amorphous indium zinc oxide with an atomic In:Zn ratio of 5:1, In atom (bonded to 6 O; 3.54 Å from the defect) at an O vacancy (charge +2; the missing O was bonded to 4 In; nearest metals In at 2.1 Å, In at 2.2 Å, In at 2.3 Å, In at 2.3 Å and In at 3.4 Å) by r2SCAN (remark: such values missed their lab check, which had only other elements; a learned potential made the glass; includes a lasting rearrangement of the glass) -> ¹¹⁵In quadrupolar coupling constant C_Q 170 MHz, EFG asymmetry parameter η 0.71
gaseous pentakis(dimethylamido)niobium (Nb(NMe2)5), Nb atom (bonded to 5 N), isolated gas-phase molecule by r²SCAN ΔSCF on r²SCAN+rVV10 geometries (remark: its lab check passed, but lacked some of these elements; its calibration, in a metal, may not carry over; less sure for a transition metal in a compound) -> Nb 3d5/2 photoelectron peak position on a vacuum-referenced binding-energy scale calibrated with one experimental line 210.15 eV
interstitial Ru in amorphous Ta36Si14N50, relaxed from the largest voids, site-averaged by r2SCAN (remark: a learned potential made the glass) -> q_Bader(Ru) at the energy minimum -0.30 e, QTAIM atomic volume of Ru at the equilibrium position 17.3 Å³, magnetic moment of Ru at rest 0.0 Bohr magnetons, equilibrium distance between Ru and the closest atom 2.06 Å
aqueous cleavage of the Si-O bond of Si(CH2SiH3)(OH)2-OSiH3 (a cluster model of a low-k film or a silane's monolayer) by HF, 3 additional explicit H₂O, etchant at 1 mol L⁻¹, associative reaction path by PBE0-D3(BJ)/SMD//B3LYP-D4 (remark: this method missed its lab check; the change with temperature is unreliable) -> per-bond log10 TST rate (rate in s⁻¹) for 1 M etchant at T = 80 °C 2.0
a free-standing (110) film of 4 cation layers cut from non-polar orthorhombic (Pbcn) Hf0.5Zr0.5O2, indexed on a 5.0 × 5.7 × 5.2 Å cell, Hf and Zr in alternate planes, bare by one-shot HSE06 on r²SCAN+rVV10 orbitals and geometries (remark: not checked against measurements) -> γ_surf (mean of both faces) 1.42 J/m², total energy relative to the bulk m-phase (P21/c) 517.8 meV per cation, E_rel of the parent crystal (reference: bulk monoclinic P21/c) 82.6 meV per cation
V_O near the interfaces of SiO2 on polar-terminated GaN, 5.9 Å into amorphous SiO2 from interface 2 (N face, (000-1), of GaN), site bonded to 2 Si by r2SCAN (remark: one site in one model; a metastable level in HSE06; includes a wider rearrangement of the stack; not converged with the cell's size; the same calculation in HSE06 missed its lab check) -> Et − Ev (+2/+1), GaN 1.98 eV, Et − Ev (+1/0), GaN 1.29 eV
gas-phase reaction GaMe2I → GaMe2 + I by CCSD(T)//PBE0-D3(BJ) (remark: not checked against measurements) -> bond dissociation enthalpy at 298 K 334.1 kJ mol⁻¹
In1 N1 in P63mc, No. 186, slip by 1/3[-12-10] on (10-10), glide-plane interlayer distance 2.03 Å, biaxially stretched by 2% parallel to the slip plane by HSE06 on r²SCAN geometries (remark: not checked against measurements; the cell has little or no gap) -> unstable stacking-fault energy, relaxed only along the normal 1786 mJ/m²